Calculations on the reaction Ir(C2H4)2(acac)* → Ir(CH3C(O)CC(CH3)O)(C2H4)2* + H* on Ir(211) precovered with 7.7 NH per nm² (1.82 nm² cell, acac: acetylacetonate) with rev-vdW-DF2 (remark: this method missed its lab check on clean surfaces' barriers; the barrier may be far too high, as the path may not begin at the reactant's lowest pose; it binds differently on the clean surface) yield an energy of the transition state less that on the clean surface, both relative to the gas of 2.72 eV.
Calculations on the reaction CH3CH(CH3)OH* → CH3CH(CH2)OH* + H* on Mo(110) precovered with 1.1 PhMe per nm² (1.75 nm² cell) with r2SCAN+rVV10//rev-vdW-DF2 (remark: the same calculation in rev-vdW-DF2 missed its lab check on clean surfaces' barriers; the clean surface's cell may differ in width) yield an energy of the transition state less that on the clean surface, both relative to the gas of 0.26 eV.
Calculations on the reaction Ni(CH2CHCH2)(Cp)* → Ni(CH2CHCH)(Cp)* + H* on Ni/Si-terminated NiSi(111) precovered with 1.9 (Cp) per nm² (A = 1.54 nm²) with rev-vdW-DF2 (remark: this method missed its lab check on clean surfaces' barriers; the clean surface was searched harder than the layer; the clean surface's cell may differ in width) yield an energy of the transition state less that on the clean surface, both relative to the gas of -0.45 eV.
Calculations on TiI4* → TiI3* + I* on Si-terminated C54-TiSi2(111) with preadsorbed CH3 at 8.8 nm⁻² (A = 1.36 nm²) with rev-vdW-DF2 (remark: this method missed its lab check on clean surfaces' barriers; the surface itself rearranges; the layer rearranges into a higher form than its reference, and a lower one may exist; may include a further rebuilding of the surface; it binds differently on the clean surface; the clean surface's value is doubtful) yield an energy of the transition state less that on the clean surface, both relative to the gas of 2.25 eV.
Calculations on the reaction Ru(dmpd)* → Ru* + dmpd* on Ru(10-15) precovered with 13.3 O per nm² (1.35 nm² cell, dmpd: 2,4-dimethylpentadienyl) with RPBE//rev-vdW-DF2 (remark: the surface itself rearranges; the layer rearranges into a higher form than its reference, and a lower one may exist; the search may have missed a lower arrangement of the layer; the clean surface was searched harder than the layer; only an estimate, as no saddle converged; it binds differently on the clean surface; the clean surface's value is doubtful) yield an energy of the transition state less that on the clean surface, both relative to the gas of 4.02 eV.
With RPBE//rev-vdW-DF2, we obtain for the elementary step Si3H8* → SiH3SiH2SiH2* + H* on tetragonal MoSi2(112) (Si termination) with CO pre-adsorbed at 9.7 per nm² (A = 1.24 nm²) (remark: the layer has a lower arrangement that the search missed; the surface itself rearranges; counts from the reactant's rearranged layer; the top may be too high, as its layer is in a higher form than the reactant's; may include a further rebuilding of the surface; it binds differently on the clean surface; the top lies below the separated reactants or products) an energy of the transition state less that on the clean surface, both relative to the gas of 1.32 eV.
With r2SCAN+rVV10//rev-vdW-DF2, we obtain for the reaction Ni(iPr-amd)2* → Ni(CH3CH(CH3)NC(CH3)NC(CH3)CH3)(iPr-amd)* + H* on Al/Ni-terminated NiAl(110) precovered with 0.6 iPr-amd per nm² (1.64 nm² cell, iPr-amd: N,N'-diisopropylacetamidinate) (remark: the same calculation in rev-vdW-DF2 missed its lab check on clean surfaces' barriers; the clean surface was searched harder than the layer; it binds differently on the clean surface) an energy of the transition state less that on the clean surface, both relative to the gas of 0.42 eV.
Calculations on the reaction WOCl4* + Si* → WOCl3* + SiCl* on Si-terminated tetragonal WSi2(112) precovered with 14.5 Si per nm² (1.24 nm² cell) with optB88-vdW//rev-vdW-DF2 (remark: the same calculation in rev-vdW-DF2 missed its lab check on clean surfaces' barriers; the surface itself rearranges; the search may have missed a lower arrangement of the layer; the clean surface was searched harder than the layer; only an estimate, as no saddle converged) yield an energy of the transition state less that on the clean surface, both relative to the gas of 0.39 eV.